amorphous InGaZnO₄ cooled from the melt at 3 K/ps, In atom (bonded to 6 O at 2.11 to 2.45 Å), defect-free, quenched sample 8 by LAK on r2SCAN geometries (remark: such values missed their lab check, which had only other elements; a learned potential made the glass) → C_Q(¹¹⁵In) 228 MHz